Computed values

tetragonal NiCu4 (I4/m, #87) (+2.4% biaxial strain in the (001) plane, other dimensions held) was studied in r²SCAN, where its lowest zone-centre optic mode frequency (negative when imaginary) equals 151.2 cm⁻¹.
hexagonal RbAcTe2 (P63/mmc, #194) was studied in r²SCAN+D4+SOC, where its V/N equals 43.4 A^3/atom.
Within WC, KSmSe2 (R-3m) is found to have a net spin moment of 1.25 μ_B/atom.
Within GGA-PBEsol, Li2CdGeSe2Te2 (Fmm2) (+1% biaxial strain in the (010) plane) (remark: without LO-TO splitting) is found to have an ω_max(Γ) of 372 cm⁻¹.
MgCu3 (I4/mmm) was studied in PET-OMat-S (machine-learned potential), where its V/N equals 13.3 A^3/atom.
Within r²SCAN, Cd2GeSiP4 (I-4) (remark: without LO-TO splitting) is found to have an ω_max(Γ) of 462 cm⁻¹.
Within B1WC, CsRb2Au3Br6 (C2/m) (on the lattice of CsK2Au3Br6) is found to have a calculated minimum vertical band gap of 4.591 eV.
tetragonal YScCu2O2Te2 (P4mm, #99) (on the lattice of YScCu2O2Se2) was studied in r²SCAN (remark: without LO-TO splitting), where its ω_max(Γ) equals 558 cm⁻¹.
In experiments on unstrained Cs2O (R-3m), the band gap is 2.0 eV (approximate). Within PBE0, cubic Cs2O (Fm-3m, #225) (on the lattice of Rb2O) is found to have a calculated band gap Eg of 3.77 eV.
Within GGA-PBEsol, cubic Ca2ScTaO6 (Fm-3m, #225) is found to have a calculated band gap Eg of 3.16 eV.
Within GGA-PBEsol, orthorhombic Y2HfNiCu2Al3 (Amm2, #38) is found to have a DOS within ~0.2 eV of EF of 0.759 states/eV per atom, a Voigt–Reuss–Hill shear modulus of 39.46 GPa, a Young's modulus (Voigt–Reuss–Hill average) of 105.2 GPa, a VRH Poisson's ratio of 0.334, a longitudinal sound speed in the polycrystalline material of 4.889 km s⁻¹ and a S-wave velocity of the polycrystalline material of 2.442 km s⁻¹.
trigonal ZrPtSe2Te2 (P3m1, #156) was studied in rVV10, where its V/N equals 26.6 A^3/atom.